Relaxed structures from a DFT study of these cases:
- an O vacancy with added 2 H near the interface of orthorhombic Hf0.5Zr0.5O2(100) on amorphous SiO2
- an O vacancy near the interface of orthorhombic Hf0.5Zr0.5O2(100) on amorphous SiO2

They can include metastable forms and reference structures, such as a clean host or a free molecule. Learned potentials proposed many of the starting structures, and made any amorphous part.

A periodic cell (H2Hf25O173Si37Zr25, charge +4), relaxed in r2SCAN:
262
Lattice="11.3069 0 0 0.0483 11.343 0 0 0 25.8547" pbc="T T T"
O 9.721 7.948 -0.001
O 2.873 5.984 0.062
O 11.199 10.253 0.052
O 6.744 1.069 0.172
O 4.947 7.663 0.227
O 7.284 8.83 0.242
O 9.313 1.898 0.312
O 0.383 6.774 0.298
O 2.477 10.932 0.306
O 4.869 4.133 0.396
Zr 2.386 1.819 1.008
Zr 9.122 4.09 0.98
Hf 1.131 5 1.068
Hf 3.611 9.358 1.123
Zr 11.321 8.595 1.204
Hf 5.905 2.77 1.35
Zr 4.652 5.864 1.284
Zr 6.849 10.689 1.26
Hf 10.459 0.595 1.436
Hf 8.231 7.375 1.39
O 8.805 10.727 1.739
O 4.242 1.582 1.773
O 6.606 6.172 1.835
O 1.903 8.443 1.848
O 10.944 3.687 1.852
O 7.679 3.301 2.438
O 5.327 10.061 2.397
O 0.935 1.056 2.463
O 2.028 3.356 2.489
O 9.913 7.908 2.542
O 3.112 5.548 2.555
O 8.901 5.589 2.579
O 4.182 7.869 2.657
O 11.043 10.211 2.691
O 6.473 1.013 2.756
O 0.689 6.144 2.916
O 5.271 4.049 2.985
O 7.494 8.65 2.951
O 3.018 10.695 2.968
O 9.791 1.608 3.111
Zr 4.613 0.491 3.628
Zr 2.443 7.315 3.626
Zr 0.247 2.824 3.654
Zr 7.07 5.09 3.65
Zr 9.272 9.678 3.715
Hf 7.953 1.795 4.032
Hf 3.439 4.056 3.998
Hf 10.299 6.294 4.017
Hf 5.672 8.565 3.961
Hf 1.264 10.862 3.981
O 3.528 1.974 4.465
O 10.353 4.237 4.521
O 5.823 6.507 4.454
O 1.266 8.78 4.474
O 8.103 11.083 4.529
O 0.529 1.251 5.039
O 9.591 8.072 5.046
O 5.08 10.316 5.027
O 7.301 3.535 5.058
O 2.786 5.785 5.08
O 8.477 5.807 5.2
O 1.7 3.528 5.253
O 3.946 8.065 5.252
O 10.732 10.362 5.274
O 6.203 1.269 5.376
O 6.986 8.795 5.647
O 4.691 4.218 5.728
O 0.225 6.512 5.699
O 2.513 11.067 5.691
O 9.199 2.002 5.751
Zr 2.339 1.777 6.298
Zr 9.114 4.062 6.293
Zr 4.59 6.319 6.268
Zr 0.097 8.615 6.269
Zr 6.875 10.853 6.295
Hf 10.39 0.614 6.609
Hf 1.386 5.117 6.641
Hf 8.157 7.41 6.566
Hf 3.672 9.662 6.605
Hf 5.854 2.849 6.69
O 6.45 6.215 7.084
O 1.946 8.559 7.128
O 4.149 1.712 7.24
O 10.979 3.968 7.16
O 8.689 10.847 7.201
O 0.85 1.112 7.603
O 9.924 7.938 7.624
O 7.629 3.407 7.705
O 3.163 5.637 7.692
O 5.424 10.204 7.681
O 8.817 5.672 7.812
O 4.296 7.952 7.842
O 11.048 10.207 7.84
O 2.024 3.382 7.983
O 6.519 1.133 8.067
O 0.795 6.262 8.334
O 7.538 8.533 8.261
O 9.795 1.758 8.423
O 3.09 10.804 8.382
O 5.25 3.948 8.48
Zr 0.179 2.904 8.942
Zr 6.969 5.228 8.864
Zr 2.525 7.423 8.876
Zr 9.231 9.727 8.897
Zr 4.747 0.586 9.024
Hf 10.259 6.416 9.144
Hf 1.23 10.826 9.141
Hf 5.722 8.662 9.235
Hf 7.977 1.888 9.354
Hf 3.43 4.048 9.358
O 5.687 6.57 9.681
O 1.264 8.789 9.666
O 10.342 4.382 9.807
O 8.415 11.282 10.041
O 0.674 1.236 10.112
O 3.627 1.996 10.084
O 9.683 8.144 10.206
O 7.35 3.695 10.344
O 2.773 5.821 10.303
O 5.166 10.381 10.329
O 8.426 5.991 10.36
O 10.773 10.392 10.396
O 3.911 8.189 10.52
O 1.631 3.56 10.676
O 7.211 8.982 10.733
O 6.309 1.352 10.781
O 0.054 6.566 11.003
O 9.207 2.275 11.147
O 2.381 10.941 11.117
O 4.656 4.287 11.236
Zr 2.13 1.631 11.49
Zr 9.09 4.33 11.481
Zr 4.462 6.43 11.5
Zr 0.166 8.685 11.465
Hf 9.966 0.451 11.676
Hf 8.328 7.578 11.746
Zr 6.819 10.717 11.77
Hf 6.054 3.062 11.901
Hf 1.268 5.321 11.913
O 6.42 6.598 12.118
Hf 3.432 9.528 12.206
O 1.901 8.3 12.263
O 10.868 4.085 12.523
O 0.259 1.558 12.588
O 8.344 0.025 12.686
O 9.878 8.267 12.868
O 3.062 5.857 12.975
O 8.818 5.912 12.961
O 10.926 10.418 12.966
O 4.636 7.954 13.135
O 5.127 10.721 13.107
O 7.374 3.995 13.177
O 7.216 8.714 13.247
O 3.046 0.958 13.397
O 5.468 1.902 13.357
Si 0.196 2.921 13.437
O 1.793 3.391 13.43
Si 6.162 7.537 13.486
O 0.762 6.086 13.719
H 2.536 0.155 13.812
Si 4.62 0.7 13.96
Si 10.307 9.352 14.036
H 4.175 3.671 14.08
Si 7.809 5.316 14.11
O 2.632 10.024 14.089
Si 2.207 6.281 14.383
O 6.612 6.383 14.561
Si 2.871 3.653 14.716
O 10.826 2.697 14.83
O 0.299 8.787 14.793
O 2.587 7.63 15.149
O 9.156 9.631 15.128
Si 1.854 9.075 15.156
O 2.533 5.058 15.407
O 8.628 5.04 15.46
O 4.587 0.715 15.581
O 2.657 2.418 15.726
O 0.23 0.335 15.925
Si 10.894 1.792 16.177
O 9.474 7.396 16.426
O 9.361 1.59 16.616
Si 3.947 1.88 16.558
O 4.901 3.206 16.649
Si 9.181 8.983 16.639
Si 9.344 5.813 16.715
O 1.777 9.707 16.652
O 10.734 5.056 17.034
Si 0.492 10.578 17.128
O 0.414 2.658 17.257
O 7.375 3.098 17.369
O 7.761 9.178 17.435
O 10.433 9.713 17.382
Si 5.933 3.622 17.835
Si 8.597 2.207 17.899
O 3.569 1.415 18.053
Si 11.009 3.846 18.096
O 8.538 5.614 18.082
O 5.997 5.205 18.194
O 0.75 0.091 18.466
O 9.653 3.156 18.698
O 8.032 0.97 18.752
Si 7.071 8.954 18.918
Si 7.265 5.84 19.019
O 5.484 2.796 19.147
O 5.466 9.143 19.211
O 0.658 4.343 19.273
O 7.274 7.41 19.317
Si 4.203 1.875 19.489
O 1.257 6.936 19.623
O 7.844 9.95 19.925
Si 8.451 0.075 20.024
O 0.594 9.431 19.98
Si 0.322 11.008 19.954
O 10.083 11.306 20.151
O 4.704 0.57 20.266
Si 1.143 5.465 20.295
O 7.43 5.06 20.419
O 3.089 8.724 20.427
O 3.239 2.674 20.532
Si 1.539 8.264 20.512
Si 4.693 8.827 20.621
O 2.608 5.158 20.884
O 1.071 0.448 21.111
O 7.95 0.844 21.324
O 5.04 4.409 21.295
O 5.236 7.46 21.323
Si 3.518 3.983 21.471
O 0.148 5.545 21.583
Si 6.574 4.614 21.711
Si 4.699 0.161 21.833
O 5.038 9.928 21.769
O 1.003 7.986 22.03
O 7.194 3.246 22.273
O 3.278 0.435 22.516
Si 7.236 1.654 22.475
Si 1.692 0.641 22.568
O 5.76 1.031 22.685
Si 0.42 6.642 22.74
O 6.547 5.786 22.842
Si 5.518 7.035 22.858
O 3.258 3.8 23.074
O 1.374 2.104 23.207
O 4.117 6.698 23.6
O 10.395 6.745 23.649
O 6.196 8.228 23.743
O 1.184 10.9 23.657
O 8.138 1.426 23.809
O 1.608 6.24 23.756
Si 2.452 2.9 24.135
Si 2.83 6.919 24.558
O 3.362 1.862 25.001
Si 10.223 6.417 25.225
O 2.657 8.418 25.177
Si 5.894 8.676 25.24
Si 1.124 11.09 25.24
Si 7.939 1.915 25.297
O 1.82 3.582 25.532
O 10.733 4.793 25.561
O 5.22 10.102 25.641
O 7.432 3.411 25.675
O 0.596 1.215 25.788
O 8.688 5.864 25.81

A periodic cell (H2Hf25O173Si37Zr25), relaxed in r2SCAN:
262
Lattice="11.3069 0 0 0.0483 11.343 0 0 0 25.8547" pbc="T T T"
O 11.183 10.251 0.023
O 2.87 5.992 0.129
O 6.74 1.045 0.163
O 4.938 7.641 0.21
O 7.261 8.825 0.238
O 9.313 1.874 0.298
O 0.349 6.768 0.294
O 4.869 4.091 0.388
O 2.441 10.904 0.363
Zr 9.121 4.103 0.943
Zr 2.415 1.817 0.961
Hf 1.096 4.973 0.967
Hf 3.55 9.283 1.055
Zr 11.294 8.586 1.177
Zr 4.638 5.822 1.272
Zr 6.835 10.668 1.277
Hf 10.468 0.587 1.433
Hf 5.904 2.757 1.353
Hf 8.226 7.374 1.38
O 8.802 10.719 1.733
O 4.25 1.567 1.775
O 10.929 3.668 1.824
O 6.594 6.167 1.828
O 1.862 8.422 1.87
O 7.689 3.29 2.415
O 5.316 10.055 2.401
O 0.941 1.054 2.455
O 2.03 3.37 2.464
O 9.91 7.9 2.541
O 3.186 5.55 2.627
O 8.899 5.584 2.562
O 4.162 7.882 2.64
O 6.479 0.993 2.749
O 11.041 10.208 2.681
O 0.702 6.107 2.91
O 7.484 8.659 2.938
O 5.284 4.007 2.988
O 3.014 10.695 3.017
O 9.794 1.596 3.1
Zr 4.597 0.477 3.62
Zr 0.266 2.821 3.62
Zr 7.062 5.085 3.631
Zr 2.429 7.304 3.61
Zr 9.273 9.668 3.712
Hf 5.652 8.562 3.947
Hf 7.954 1.786 4.011
Hf 3.432 4.051 4.008
Hf 10.312 6.275 3.998
Hf 1.262 10.853 3.981
O 5.818 6.504 4.434
O 3.518 1.961 4.468
O 10.35 4.22 4.494
O 1.254 8.768 4.487
O 8.103 11.072 4.521
O 0.523 1.25 5.031
O 7.297 3.523 5.026
O 9.585 8.059 5.033
O 5.072 10.31 5.035
O 2.762 5.783 5.102
O 1.696 3.522 5.249
O 8.476 5.794 5.184
O 3.946 8.059 5.247
O 10.721 10.348 5.27
O 6.204 1.256 5.36
O 6.984 8.79 5.631
O 9.196 1.987 5.725
O 4.692 4.22 5.703
O 0.204 6.493 5.697
O 2.492 11.056 5.712
Zr 2.33 1.776 6.306
Zr 9.113 4.049 6.273
Zr 4.581 6.313 6.268
Zr 0.087 8.597 6.273
Zr 6.872 10.844 6.287
Hf 10.39 0.61 6.6
Hf 8.15 7.395 6.555
Hf 3.664 9.655 6.608
Hf 5.848 2.844 6.667
Hf 1.378 5.108 6.655
O 10.965 3.959 7.147
O 6.442 6.215 7.055
O 1.941 8.545 7.124
O 4.145 1.695 7.224
O 8.688 10.831 7.187
O 0.855 1.09 7.598
O 7.628 3.39 7.643
O 9.907 7.923 7.617
O 3.151 5.645 7.689
O 5.425 10.198 7.686
O 8.806 5.661 7.804
O 4.288 7.95 7.839
O 11.048 10.195 7.835
O 6.511 1.126 8.043
O 1.996 3.396 7.995
O 7.527 8.528 8.239
O 0.767 6.271 8.329
O 9.791 1.748 8.364
O 5.22 3.971 8.392
O 3.094 10.792 8.388
Zr 6.975 5.207 8.86
Zr 2.514 7.411 8.878
Zr 9.224 9.692 8.883
Zr 4.76 0.577 9.032
Zr 0.13 2.921 8.976
Hf 1.231 10.85 9.13
Hf 10.233 6.345 9.186
Hf 5.721 8.648 9.237
Hf 7.984 1.877 9.33
Hf 3.458 4.041 9.364
O 5.692 6.583 9.667
O 1.293 8.813 9.668
O 10.334 4.377 9.811
O 3.609 1.999 10.007
O 8.421 11.256 10.007
O 0.671 1.242 10.117
O 7.236 3.643 10.188
O 9.683 8.115 10.203
O 2.744 5.81 10.294
O 8.356 5.974 10.397
O 5.135 10.349 10.353
O 10.781 10.374 10.377
O 3.892 8.169 10.511
O 1.639 3.552 10.717
O 7.226 8.981 10.707
O 6.307 1.284 10.764
O 9.29 2.234 11.014
O 0.101 6.605 10.99
O 2.4 10.975 11.12
O 4.731 4.349 11.153
Zr 0.182 8.689 11.444
Zr 2.173 1.653 11.506
Zr 4.473 6.387 11.472
Hf 10.008 0.462 11.627
Zr 8.817 4.225 11.639
Hf 8.333 7.56 11.746
Zr 6.85 10.726 11.755
Hf 6.13 3.016 11.94
Hf 1.209 5.292 11.9
O 6.406 6.657 12.154
Hf 3.464 9.54 12.158
O 1.897 8.356 12.295
O 10.798 4.075 12.546
O 0.278 1.555 12.604
O 8.39 0.039 12.653
O 3.036 5.849 12.939
O 9.892 8.295 12.856
O 10.955 10.44 12.971
O 8.76 6.018 13.077
O 4.601 7.991 13.138
O 5.131 10.689 13.104
O 7.198 8.81 13.208
O 3.163 1.022 13.406
Si 0.17 2.928 13.428
O 1.771 3.395 13.445
O 7.192 4.173 13.372
O 5.777 1.773 13.469
Si 6.138 7.642 13.477
O 0.753 6.076 13.734
H 2.649 0.212 13.813
Si 4.735 0.696 13.96
H 4.189 3.602 14.014
Si 10.322 9.372 14.017
O 2.653 10.075 14.084
Si 7.73 5.465 14.214
Si 2.215 6.287 14.343
Si 2.889 3.651 14.673
O 6.582 6.595 14.652
O 0.304 8.82 14.81
O 10.843 2.695 14.851
O 2.584 7.64 15.119
Si 1.875 9.099 15.113
O 9.174 9.622 15.137
O 2.604 5.07 15.367
O 4.619 0.72 15.595
O 8.544 5.149 15.572
O 2.69 2.452 15.736
O 0.293 0.351 15.948
Si 10.934 1.796 16.187
Si 3.99 1.905 16.537
O 9.54 7.424 16.526
O 9.404 1.562 16.637
O 4.943 3.236 16.643
O 1.814 9.696 16.639
Si 9.214 9.007 16.656
Si 9.361 5.845 16.787
O 10.74 5.035 17.043
Si 0.547 10.577 17.131
O 0.435 2.657 17.288
O 7.42 3.111 17.347
O 10.462 9.755 17.391
O 7.791 9.204 17.463
Si 5.984 3.647 17.82
Si 8.615 2.196 17.892
O 3.615 1.445 18.039
Si 11.012 3.839 18.118
O 6.075 5.224 18.2
O 8.631 5.625 18.197
O 0.82 0.053 18.491
O 7.995 0.976 18.733
O 9.666 3.126 18.718
Si 7.074 8.956 18.931
O 5.534 2.821 19.133
Si 7.319 5.855 19.073
O 5.456 9.097 19.199
O 0.633 4.345 19.314
O 7.309 7.428 19.356
Si 4.258 1.89 19.471
O 1.257 6.918 19.67
Si 8.434 0.094 20.009
O 0.56 9.409 20.034
O 7.791 9.983 19.951
Si 0.316 10.989 19.959
O 10.065 11.297 20.059
O 4.782 0.578 20.223
Si 1.131 5.451 20.353
O 3.074 8.727 20.416
O 3.284 2.665 20.517
O 7.446 5.074 20.472
Si 1.528 8.254 20.556
Si 4.68 8.796 20.618
O 2.594 5.113 20.923
O 0.995 0.456 21.134
O 7.99 0.901 21.307
O 5.044 4.425 21.263
O 5.198 7.438 21.34
Si 3.538 3.957 21.498
O 0.145 5.541 21.637
Si 6.558 4.626 21.745
O 5.05 9.92 21.729
Si 4.705 0.15 21.788
O 1.023 7.964 22.073
O 7.163 3.247 22.301
O 3.261 0.413 22.396
Si 7.236 1.654 22.481
Si 1.69 0.662 22.566
O 5.767 1.004 22.654
Si 0.429 6.633 22.81
O 6.505 5.785 22.876
Si 5.462 7.03 22.892
O 3.343 3.737 23.093
O 1.399 2.143 23.153
O 4.076 6.688 23.631
O 10.383 6.762 23.673
O 6.162 8.237 23.735
O 1.212 10.923 23.663
O 8.131 1.402 23.805
O 1.604 6.22 23.821
Si 2.494 2.854 24.159
Si 2.812 6.942 24.645
O 3.303 1.724 24.964
O 2.648 8.469 25.149
Si 5.875 8.674 25.246
Si 7.936 1.891 25.304
Si 10.19 6.426 25.262
Si 1.133 11.086 25.254
O 1.86 3.566 25.52
O 10.693 4.784 25.523
O 7.434 3.392 25.643
O 5.204 10.099 25.634
O 0.586 1.21 25.78
O 8.641 5.878 25.799
O 9.682 7.971 25.849

A periodic cell (H2Hf25O173Si37Zr25), relaxed in r2SCAN:
262
Lattice="11.3069 0 0 0.0483 11.343 0 0 0 25.8547" pbc="T T T"
O 11.198 10.255 0.02
O 2.871 5.996 0.143
O 6.752 1.047 0.15
O 4.937 7.646 0.213
O 7.265 8.819 0.239
O 9.323 1.873 0.286
O 0.348 6.763 0.3
O 4.876 4.092 0.4
O 2.457 10.911 0.363
Zr 2.434 1.826 0.946
Zr 9.13 4.103 0.941
Hf 1.097 4.964 0.951
Hf 3.562 9.294 1.067
Zr 11.312 8.588 1.171
Zr 4.65 5.829 1.272
Zr 6.853 10.673 1.265
Hf 10.484 0.591 1.426
Hf 5.921 2.758 1.353
Hf 8.241 7.378 1.386
O 8.819 10.715 1.724
O 4.268 1.564 1.761
O 10.939 3.664 1.817
O 6.603 6.171 1.838
O 1.874 8.423 1.88
O 0.963 1.061 2.447
O 7.709 3.295 2.417
O 5.343 10.056 2.398
O 2.048 3.385 2.452
O 9.934 7.901 2.541
O 8.915 5.589 2.564
O 4.178 7.892 2.649
O 6.499 0.998 2.736
O 3.232 5.556 2.653
O 11.061 10.211 2.675
O 0.727 6.1 2.915
O 7.506 8.651 2.947
O 5.311 3.989 3.006
O 3.036 10.691 3.005
O 9.812 1.597 3.093
Zr 4.621 0.481 3.61
Zr 0.287 2.825 3.614
Zr 7.081 5.088 3.637
Zr 2.449 7.303 3.615
Zr 9.294 9.668 3.709
Hf 7.972 1.794 4.006
Hf 3.457 4.051 4.016
Hf 10.332 6.276 3.998
Hf 5.674 8.566 3.952
Hf 1.283 10.855 3.969
O 3.53 1.958 4.451
O 10.365 4.221 4.489
O 5.84 6.502 4.453
O 1.282 8.772 4.494
O 8.118 11.078 4.506
O 0.543 1.25 5.017
O 7.318 3.532 5.042
O 9.608 8.062 5.037
O 5.096 10.318 5.026
O 2.784 5.788 5.118
O 1.722 3.522 5.247
O 8.497 5.796 5.191
O 6.217 1.277 5.344
O 3.972 8.065 5.258
O 10.746 10.346 5.255
O 7 8.787 5.638
O 9.205 1.989 5.714
O 4.709 4.223 5.728
O 0.225 6.498 5.7
O 2.518 11.057 5.704
Zr 2.353 1.766 6.292
Zr 9.135 4.049 6.28
Zr 4.607 6.322 6.276
Zr 0.114 8.61 6.271
Zr 6.896 10.861 6.278
Hf 10.403 0.604 6.585
Hf 8.17 7.398 6.56
Hf 3.695 9.666 6.614
Hf 5.881 2.849 6.675
Hf 1.393 5.113 6.65
O 10.995 3.953 7.115
O 6.456 6.211 7.093
O 1.973 8.553 7.136
O 4.17 1.721 7.207
O 8.717 10.796 7.158
O 0.873 1.089 7.581
O 9.939 7.923 7.618
O 7.639 3.421 7.688
O 3.181 5.629 7.706
O 5.458 10.201 7.662
O 8.825 5.671 7.808
O 11.076 10.196 7.828
O 4.326 7.949 7.855
O 6.56 1.137 8.001
O 2 3.39 7.997
O 9.793 1.745 8.302
O 0.816 6.278 8.333
O 7.558 8.512 8.254
O 3.132 10.801 8.393
O 5.248 3.953 8.488
Zr 6.998 5.214 8.897
Zr 2.554 7.428 8.882
Zr 9.239 9.712 8.896
Zr 4.818 0.617 9.027
Zr 0.11 2.856 8.951
Hf 10.267 6.392 9.15
Hf 1.265 10.836 9.131
Hf 5.763 8.691 9.246
Hf 3.415 4.033 9.319
Hf 7.984 1.913 9.361
O 10.363 4.385 9.71
O 5.706 6.566 9.745
O 1.303 8.785 9.679
O 3.617 2.004 9.981
O 8.468 11.29 9.962
O 0.698 1.227 10.101
O 9.707 8.13 10.223
O 7.329 3.705 10.315
O 2.833 5.829 10.327
O 5.275 10.42 10.272
O 8.425 6.014 10.385
O 10.818 10.357 10.363
O 3.94 8.261 10.523
O 6.382 1.359 10.729
O 7.274 9.004 10.722
O 1.726 3.575 10.752
O 9.436 2.249 10.902
O 0.08 6.542 11.001
O 2.384 10.943 11.146
O 4.762 4.285 11.369
Zr 2.256 1.631 11.529
Zr 9.085 4.305 11.532
Zr 4.477 6.576 11.516
Zr 0.179 8.655 11.452
Hf 10.095 0.466 11.593
Hf 8.309 7.573 11.758
Zr 6.86 10.823 11.785
Hf 1.29 5.316 11.919
H 4.157 4.116 12.111
Hf 6.458 3.055 12.218
O 6.393 6.751 12.207
O 1.9 8.24 12.284
Hf 3.355 9.604 12.354
O 10.904 4.064 12.53
O 8.497 0.013 12.592
O 0.342 1.522 12.618
O 9.885 8.146 12.916
O 10.964 10.308 12.924
O 3.59 1.415 13.026
O 3.123 5.822 12.988
O 8.561 5.766 13.031
O 5.094 10.655 13.066
O 4.589 8.038 13.187
O 7.206 8.909 13.208
O 6.255 1.445 13.396
Si 0.233 2.9 13.436
O 1.81 3.403 13.469
Si 6.147 7.76 13.529
Si 4.854 0.76 13.82
O 6.544 4.268 13.827
O 0.816 6.045 13.756
Si 10.324 9.287 14.024
H 4.236 3.611 14.094
O 2.618 10.03 14.158
Si 7.534 5.445 14.294
Si 2.265 6.247 14.399
Si 2.917 3.609 14.708
O 6.626 6.782 14.728
O 10.868 2.679 14.84
O 0.298 8.758 14.842
O 9.175 9.593 15.128
O 2.592 7.599 15.189
Si 1.858 9.052 15.184
O 2.627 5.025 15.415
O 4.681 0.798 15.452
O 8.464 5.168 15.591
O 2.676 2.386 15.729
O 0.28 0.323 15.955
Si 10.935 1.776 16.178
Si 4.015 1.868 16.487
O 9.524 7.415 16.541
O 9.396 1.553 16.603
O 4.91 3.237 16.64
Si 9.186 8.995 16.656
O 1.768 9.648 16.705
Si 9.323 5.835 16.785
O 10.699 5.004 17.003
Si 0.509 10.563 17.153
O 0.423 2.644 17.285
O 7.403 3.085 17.308
O 10.415 9.757 17.407
O 7.755 9.193 17.45
Si 5.977 3.634 17.795
Si 8.597 2.172 17.858
O 3.689 1.355 17.988
Si 10.978 3.825 18.096
O 6.078 5.208 18.186
O 8.637 5.616 18.22
O 0.775 0.056 18.504
O 7.99 0.945 18.698
O 9.638 3.102 18.696
Si 7.046 8.945 18.921
O 5.546 2.801 19.111
Si 7.31 5.843 19.072
O 5.429 9.089 19.197
O 0.577 4.353 19.299
O 7.28 7.417 19.345
Si 4.281 1.851 19.431
O 1.228 6.913 19.669
O 7.764 9.972 19.942
Si 8.405 0.084 19.996
O 0.536 9.403 20.04
Si 0.282 10.982 19.971
O 10.033 11.281 20.093
O 4.81 0.567 20.225
Si 1.103 5.441 20.34
O 3.052 8.717 20.409
O 3.284 2.64 20.451
O 7.432 5.071 20.477
Si 1.507 8.247 20.553
Si 4.657 8.787 20.617
O 2.57 5.08 20.88
O 0.969 0.45 21.14
O 5.024 4.418 21.224
O 7.942 0.91 21.276
O 5.177 7.431 21.342
Si 3.523 3.927 21.444
O 0.143 5.528 21.645
Si 6.529 4.618 21.734
O 5.018 9.907 21.735
Si 4.699 0.142 21.788
O 1.018 7.955 22.075
O 7.121 3.239 22.303
O 3.251 0.432 22.371
Si 7.214 1.647 22.475
Si 1.679 0.658 22.56
O 5.759 0.976 22.677
Si 0.427 6.625 22.812
O 6.47 5.768 22.875
Si 5.445 7.026 22.893
O 3.333 3.711 23.043
O 1.379 2.136 23.152
O 4.063 6.697 23.643
O 10.38 6.761 23.673
O 6.161 8.226 23.735
O 1.227 10.914 23.663
O 8.136 1.409 23.788
O 1.597 6.219 23.834
Si 2.492 2.851 24.135
Si 2.802 6.947 24.659
O 3.308 1.729 24.945
O 2.635 8.473 25.166
Si 5.879 8.672 25.244
Si 7.948 1.893 25.29
Si 10.192 6.428 25.262
Si 1.149 11.087 25.252
O 1.869 3.572 25.498
O 10.694 4.782 25.515
O 7.445 3.393 25.642
O 5.212 10.099 25.631
O 0.601 1.212 25.775
O 8.646 5.88 25.804
O 9.69 7.974 25.85
